Calculated properties

Calculations on Os on the Si site (Os_Si) in 4H-silicon carbide (4H polytype, charge +2, spin 1, on the quasi-cubic site of Si, about C3v symmetry, nucleus: C with 1 Os at 1.94 Å and 3 Si at 1.94 Å, 1.94 Å from the atom with the most spin) with HSE06 hybrid DFT yield an isotropic ¹³C hyperfine coupling a of -10.6 MHz, an axial ¹³C hyperfine coupling b (A∥ = a + 2b) of -2.43 MHz, a net spin on the atom (in its Voronoi cell) of 0.084 electrons, a net s spin on the atom (in its PAW sphere) of -0.002 electrons and a net p spin on the atom (in its PAW sphere) of 0.031 electrons. With PW6B95-D3(BJ) on a saddle from the learned potential OrbMol-v2, we obtain for the gas-phase oxidative addition MoI4 + HI → MoHI5 (remark: not checked against measurements; DFT didn't confirm this saddle) a transition-state electronic energy relative to the separated reactants (singlet path) of 78.9 kJ/mol. With HSE06 hybrid DFT, we obtain for S on the N site adjacent to Fe on the Ga site (S_N–Fe_Ga) in alpha-gallium nitride (most stable configuration of each charge state) (remark: not checked against measurements) a transition level above valence band (+1/0) of 1.88 eV, a pressure coefficient of the transition level's height above the valence band (+1/0) of 4 meV/GPa and a pressure coefficient of the transition level's depth below the conduction band (+1/0) of 34 meV/GPa. Calculations on perovskite BaTiO3 with 2 K for Ba and 2 Ta for Ti in 8 formula units (one quasi-random cell, stress-free, space group Cm, pseudocubic axes a ≤ b ≤ c, single domain at 0 K and fixed strain) with r²SCAN+rVV10 with PBEsol's Born charges and ε∞ (remark: this method missed its lab check; the cell is polar, so this may be a frozen ferroelectric's response) yield a mean static permittivity of 59.9, a static permittivity along a of 70.8, a static permittivity along b of 70.8 and a static permittivity along c of 38.3. With LAK on r²SCAN geometries, we obtain for 4H-SiC (P63mc) with Ti on 2.78% of the C sites (1.3×10²¹ cm⁻³) (periodic array of neutral dopants, site beside 4 Si (quasi-cubic), at the undoped r2SCAN lattice, site symmetry m, no spin-orbit coupling) (remark: not checked against measurements; the conduction band edge is ill-defined) a shift on doping of the fourth-lowest level into which the conduction band edge splits of 0.491 eV and a spectral weight of the fourth-lowest level into which the conduction band edge splits of 31 %. With harmonic transition-state theory on RPBE//rev-vdW-DF2, we obtain for the reaction MoCp(CO)2(NO)* → Mo(cyclo[CCHCHCHCH])(CO)2(NO)* + H* on Mo(110) precovered with 11.4 O per nm² (1.75 nm² surface supercell) (remark: the layer has a lower arrangement that the search missed; the layer rearranges into a higher form than its reference, and a lower one may exist; may be too fast, as any rise to the separated fragments isn't counted) a log10 of the reaction probability per collision from the gas (300 °C, if the layer doesn't block it) of -17.1. Calculations on Cl migration by the interstitial mechanism in WC in P-6m2 (at rest Cl takes a site of C and pushes that atom out, in the fastest direction, nearly isotropic, under 1 bar each of HCl and H2, as if the solution stayed dilute and no compound formed) with r²SCAN + harmonic transition-state theory (remark: not checked against measurements; the small cell strains the interstitial, raising its energy; the small cell strains the saddle, raising its energy; a lower path may have been missed) yield a log10 of the permeability in atoms/(m s) (100 °C) of -178.1, a log10 of the permeability in atoms/(m s) (400 °C) of -91.0 and a log10 of the permeability in atoms/(m s) (800 °C) of -50.5. With r²SCAN+rVV10, we obtain for the Co_2 cluster on α-cristobalite SiO₂(101) (4.9 NH₂/nm²) (unreacted with the surface) (remark: this method missed its lab check; may include a change of the surface itself; rests on an intact structure that is metastable against reacting with the surface; the surface is metastable, as it has a lower form) an energy of the heaped or upright form less the flat-lying form of -0.03 eV. Calculations on an O atom (bonded to 1 In and 2 Ga; 2.90 Å from the defect) at an O vacancy (charge 0; the missing O was bonded to 2 Ga and 1 Zn; nearest metals Ga at 1.5 Å, Zn at 1.8 Å, In at 2.5 Å, Ga at 3.0 Å and Zn at 3.2 Å) in In-Ga-Zn oxide (amorphous, 2:3:1 metal atomic ratio) with LAK on r²SCAN geometries (remark: such values missed their lab check; a learned potential made the glass) yield a quadrupole coupling C_Q of ¹⁷O of 5.44 MHz. Calculations on Pb on the Bi site (Pb_Bi) in monoclinic BiSbTe₃ in P2/m (ordered phase of the alloy) with HSE06 + a hydrogenic model with r²SCAN's band mass (remark: an unsure finite-size correction; spin-orbit coupling matters here, and is left out; this method missed its lab check) yield a transition level above valence band (0/-1) of 0.00 eV and a transition level below conduction band (0/-1) of 0.63 eV. With LAK on r²SCAN+rVV10 geometries, we obtain for C-substituted 2H-MoTe₂ (P63/mmc, 2.08% of Te replaced, N_C = 5.4×10²⁰ cm⁻³) (layered bulk, neutral dopants in a periodic supercell, undoped r2SCAN+rVV10 lattice parameters, without SOC) (remark: not checked against measurements) a shift on doping of the lowest level into which the conduction band edge splits of -0.240 eV, a spectral weight of the lowest level into which the conduction band edge splits of 21 %, a shift on doping of the second-lowest level into which the conduction band edge splits of 0.057 eV and a spectral weight of the second-lowest level into which the conduction band edge splits of 60 %. Calculations on wz-AlN:Ca,Sn with 12.5% Ca and 12.5% Sn as percentages of all cation sites (unstressed, one Al₃₆Ca₆Sn₆N₄₈ SQS, uniform polarity inversion across the flat-layer hexagonal state) with DFT (PBEsol) (remark: not checked against measurements) yield a switching barrier of 204.4 meV per formula unit, an energy of the reversed state relative to the start, with the dopants left in place of -9.2 meV per formula unit and a spontaneous polarization (half the charge switched along c) of 122.0 μC/cm². With RPBE-D3//r²SCAN+rVV10, we obtain for Hf(NMe2)4 adsorbed on fluorinated anatase TiO2(001), with 4.7 terminal F per nm² (molecularly adsorbed at 0.78 per nm²) (remark: not checked against measurements; the real surface's reconstruction is left out; at best metastable, as a reacted form is lower in r2SCAN+rVV10) an adsorption energy (negative if bound) of -2.39 eV. With HSE06-D3(BJ) on r²SCAN+rVV10 geometries, we obtain for a bilayer of WSiGeN4 (N-Si-N-W-N-Ge-N from the bottom) sliding from AbBcBbA BcCaCcB to AbBcBbA CaAbAaC stacking (bottom-up stacking notation, uppercase anions) (remark: not checked against measurements) a change in the electrostatic potential step (vacuum above minus below) of -245.8 mV and a switchable 2D polarization (half the magnitude of the change in the vertical dipole per area) of 1.088 pC/m. With HSE06 hybrid DFT, we obtain for Zn on the Ga site adjacent to Fe on the Ga site (Zn_Ga–Fe_Ga) in beta-gallium oxide in C2/m (charge +1, spin 3/2, on the Ga site with 4 O at a mean 1.84 Å and the Ga site with 6 O at a mean 2.00 Å, about C1 symmetry, nucleus: Ga with 6 O at 1.91 to 2.16 Å, 3.09 Å from the atom with the most spin) (remark: the ground state is unsure; the isotropic part lacks core polarization) an isotropic ⁶⁹Ga hyperfine coupling a of 8.83 MHz and an axial ⁶⁹Ga hyperfine coupling b (A∥ = a + 2b) of 1.57 MHz. With ωB97M-V//ωB97X-D3(BJ), we obtain for the gas-phase dissociative ionization e⁻ + ScEt2(NH2) → ScEt2⁺ (rearranged) + NH2 + 2 e⁻ (remark: not checked against measurements) a thermochemical threshold energy at 0 K of 9.71 eV. Calculations on an O atom (neighbours Ga at 2.00 Å (which has 5 O), Zn at 2.10 Å (4 O), In at 2.14 Å (5 O), In at 2.43 Å (6 O); 1.91 Å from the defect) at an O vacancy (charge +2; the missing O was bonded to 2 In and 2 Ga; nearest metals Ga at 2.0 Å, Ga at 2.3 Å, In at 2.5 Å, In at 2.5 Å and Ga at 3.0 Å) in amorphous InGaZnO4 (cooled at 3 K/ps) (1 eV broadening, energy scale calibrated to ZnO's measured peak) with r²SCAN with half a core hole (remark: such values missed their lab check; a learned potential made the glass) yield an onset of the O K-edge absorption (where the cross-section reaches 0.25 Mb) of 531.41 eV, a centroid of the O K-edge absorption (over 528 to 548 eV) of 538.27 eV, a peak energy of the O K-edge absorption (1st of 3 peaks) of 534.8 eV, a peak energy of the O K-edge absorption (2nd of 3 peaks) of 538.1 eV and a peak energy of the O K-edge absorption (3rd of 3 peaks) of 542.0 eV. Calculations on the reaction AlH(CH3)2* → AlH(CH3)* + CH3* on Al-terminated RuAl(100) precovered with 2.5 acac per nm² (1.61 nm² cell, acac: acetylacetonate) with RPBE//rev-vdW-DF2 (remark: the layer rearranges into a higher form than its reference, and a lower one may exist) yield an activation barrier from the adsorbed reactant of 1.08 eV, a reverse activation barrier from the separately adsorbed products of 1.77 eV and an energy of the transition state relative to the gas-phase reactant of 0.59 eV. Calculations on the band of the rock of CH2 bonded to two C (the lower in wavenumber of 2 such; one mode per cell) at the reacting site after the step Ru(chd)(CO)3 → Ru(chd)(CO)2* + CO (chd = 1,3-cyclohexadiene) on surface-hydroxylated α-Al₂O₃(0001) with bridge-bonded OH at an areal density of 15.3 nm⁻² (1.4 nm² supercell) with r²SCAN+rVV10 (remark: the product may have lower forms) yield a share of the named motion in the band of 77 %. With rev-vdW-DF2, we obtain for Al(CH3)3 adsorbed on Rh(211) precovered with 7.5 CH3 per nm² (1.07 nm² cell) (remark: an adsorbed state may be short-lived; it may split as it lands) a net Bader charge on the adsorbate of -0.01 e, a work function change on adsorption of 0.21 eV and a highest harmonic wavenumber of the adsorbate of 3011 cm-1. With r2SCAN meta-GGA, we obtain for a Ga atom (bonded to 4 O; to 5 O without the defect; 2.03 Å from the defect) at an O vacancy (charge 0; the missing O was bonded to 1 In, 2 Ga and 1 Zn; nearest metals In at 1.6 Å, Ga at 2.0 Å, Zn at 2.1 Å, Ga at 2.2 Å and Zn at 3.6 Å) in amorphous In-Ga-Zn oxide (In:Ga:Zn = 1:3:2) (remark: such values missed their lab check; a learned potential made the glass) a quadrupole coupling C_Q of ⁷¹Ga of -15.0 MHz and a field-gradient asymmetry η of 0.72. Calculations on a ferroelectric Pca2_1 Hf₀.₅Zr₀.₅O₂(111) film sandwiched between Ru(0001) electrodes under short-circuit conditions (6 cation planes thick, ordered alloy, hcp Ru strained to fit the film, abrupt single-domain model, polarization counted from cubic fluorite, with In in place of all the outermost cations and 1/2 O removed for each outermost cation at its top interface, polarized away from the top interface) with LDA on r²SCAN+rVV10 geometries (remark: the same calculation in HSE06 missed its lab check) yield an electron barrier (interface that the polarization points away from) of 2.33 eV, an electron barrier (interface that the polarization points toward) of 1.67 eV, a hole barrier (interface that the polarization points away from) of 1.59 eV and a hole barrier (interface that the polarization points toward) of 2.25 eV. With HSE06 hybrid DFT, we obtain for N-vacancy defect near the interface between SiO₂ and GaN(11̄00) (d = 1.7 Å from interface 1 into GaN, NN: 4 Ga) (remark: one site in one model; the defect moves or rebonds away from this site; includes a wider rearrangement of the stack; this method missed its lab check) an effective correlation energy U (charge 0) of -0.97 eV. With harmonic transition-state theory on r²SCAN+rVV10//rev-vdW-DF2, we obtain for adsorbed CO₂ → adsorbed CO + adsorbed O on η2-CuAl(001) with Al/Cu termination, lattice axes labelled so that b < c < a (remark: the same calculation in rev-vdW-DF2 missed its lab check on barriers) a log10 of the forward rate constant in s⁻¹ (200 °C) of 3.0, a log10 of the forward rate constant in s⁻¹ (300 °C) of 4.8, a log10 of the forward rate constant in s⁻¹ (400 °C) of 6.2, a log10 of the backward rate constant in s⁻¹ (300 °C, per site at unit coverages) of 6.7 and a log10 of the reaction probability per collision from the gas (300 °C) of 0.0. With r²SCAN ΔSCF on HSE06 geometries, we obtain for a Si atom (bonded to 3 C at 2.13 to 2.18 Å and 3 Si at 2.49 to 2.56 Å; 1.2 Å from the defect's centre; 3.4 Å into the 4H-SiC from the interface at the Si face (0001) of 4H-SiC) at a C vacancy (charge -2; 3.8 Å into the 4H-SiC from the interface at the Si face (0001) of 4H-SiC) in a stack of SiO₂ on the {0001} faces of 4H-SiC (remark: atoms' shifts narrowly missed their lab check; one small model of the interface; the frozen core made Si's shifts 12% too large in test molecules) a core-level Si 2p binding-energy shift (relative to the same atom without the defect) of -1.45 eV. Calculations on an H on metal at interstitial H (charge -1) in amorphous In-Ga-Zn oxide (In:Ga:Zn = 5:1:3) with HSE06 on r²SCAN geometries (remark: such values missed their lab check, which had only other elements; a learned potential made the glass; some sites include a lasting rearrangement of the glass; most sites probably have a lower form) yield a size of the quadrupole coupling C_Q of ²H (mean over 24 sites) of 0.053 MHz, a size of the quadrupole coupling C_Q of ²H (lowest of 24 sites) of 0.023 MHz, a size of the quadrupole coupling C_Q of ²H (highest of 24 sites) of 0.099 MHz, a scatter (1σ) of the size of the quadrupole coupling C_Q of ²H (over 24 sites) of 0.021 MHz, a size of the quadrupole coupling C_Q of ²H (mean over the 8 sites where it's bonded to 2 In) of 0.053 MHz and a size of the quadrupole coupling C_Q of ²H (mean over the 8 sites where it's bonded to 1 In and 1 Zn) of 0.057 MHz. With HSE06 hybrid DFT, we obtain for an O vacancy with added N near the interface of monoclinic HfO2(001) on amorphous SiO2 (2.5 Å into the monoclinic HfO2 from interface 1) (remark: one site in one model; not checked against measurements) a binding energy (positive if bound) relative to a free N atom (charge +2 before and after) of 2.13 eV, a binding energy (positive if bound) relative to a free N atom (charge +1 before and after) of 3.85 eV, a binding energy (positive if bound) relative to a free N atom (charge 0 before and after) of 5.43 eV, a binding energy (positive if bound) relative to a free N atom (charge -1 before and after) of 9.08 eV, a binding energy (positive if bound) relative to a free N atom (Fermi level at mid-gap of monoclinic HfO2) of 5.46 eV and a binding energy (positive if bound) relative to a free N atom (Fermi level at the CBM of monoclinic HfO2) of 8.90 eV. Calculations on rs-ZnO with 8.33% In and 4.17% charge-compensating vacancies on the cation sites (stress-free, Zn₄₂In₄O₄₈ SQS supercell, one configuration) with DFT (PBEsol) (remark: the same calculation in HSE06 missed its lab check) yield a calculated band gap (counting any defect levels) of 0.74 eV. With HISS, we obtain for a near-interface V_As plus N for Al₂O₃ on As-terminated GaAs(001) (at a depth of 0.7 Å in GaAs, measured from interface 1 between its upper As-terminated (001) face and Al₂O₃) (remark: one site in one model; the same calculation in HSE06 missed its lab check) a transition level above valence band of GaAs (+1/0) of 0.08 eV. With r2SCAN meta-GGA, we obtain for an O atom (bonded to 1 In and 3 Zn; 3.51 Å from the defect) at interstitial H (charge +1; as a hydroxyl; nearest metals Zn at 2.4 Å, In at 2.5 Å, Zn at 2.7 Å, In at 2.8 Å and Ga at 2.8 Å) in In-Ga-Zn oxide (amorphous, 3:1:2 metal atomic ratio) (remark: not checked against measurements; a learned potential made the glass; without the cell's charged background, about 0.2 eV higher per unit of positive charge; with the core hole its sign may differ) an initial-state O 1s binding-energy shift (relative to its element's mean in the defect-free film) of -0.37 eV and an initial-state O 1s binding-energy shift (relative to the same atom without the defect) of 0.15 eV. With HSE06 on r²SCAN+rVV10 geometries, we obtain for wurtzite ZnO with Al on 12.5% of the cation sites and compensating vacancies on 6.25% of the cation sites (stress-free, one quasi-random Zn39Al6O48 cell, lowest unconstrained path found for polarization reversal in 48 formula units) (remark: not checked against measurements) a switching barrier of 25.8 meV per formula unit. Calculations on the protonolysis reaction NiClI(g) + HI(g) → NiI₂(g) + HCl(g) with ωB97X-D3(BJ) yield a Ni-I distance (new bond in the first product) of 2.38 Å, a Ni-I Mayer bond order (new bond in the first product) of 1.29, a Hirshfeld charge on the Ni in the first product of 0.27 e, a H-Cl distance (new bond in the second product) of 1.28 Å and a H-Cl Mayer bond order (new bond in the second product) of 0.99.